Ba3O8SrV2 in Amm2 / PET-OMat-S (machine-learned potential) / cell volume per atom 15 Å³/atom
Se8TaZr3 in R-3m / r2SCAN+rVV10 / cell volume per atom 25 Å³/atom
AgSnTe3Y in P2_1/m / DFT-r2SCAN / cell volume per atom 31 Å³/atom
In5La4Y in P4/mmm / DFT-PBEsol / cell volume per atom 29 Å³/atom